ZrPdGe (P63mc) / optB86b-vdW / volume: 17.7 Å³/atom
orthorhombic Hf-Au-Al compound HfAuAl (Amm2, orthorhombic) / GGA-PBEsol (remark: doubtful: it relaxed to a cell whose proportions differ from the given one's by over 8%) / volume: 17.7 Å³/atom
orthorhombic SnSTe (I212121, orthorhombic), -1% strain applied along the [100] axis / r2SCAN+D3(BJ)+SOC / volume: 33.4 Å³/atom
SnGe2 (Imm2) / vdW-DF3-opt1 / volume: 26.3 Å³/atom
rhombohedral Sr-Cu-Zn compound Sr2CuZn (R3m, rhombohedral) / GGA-PBEsol / volume: 31.4 Å³/atom
cubic rubidium potassium oxide RbKO (F-43m, cubic) / HSE06 / volume: 24.0 Å³/atom
cubic scandium rhodium sulfide ScRhS (F-43m, cubic) / GGA-PBEsol / volume: 16.7 Å³/atom
orthorhombic beryllium zinc sulfide BeZn2S3 (Imm2, orthorhombic), at a pressure of 3 GPa / TM (remark: doubtful: the cell isn't fully relaxed) / volume: 16.9 Å³/atom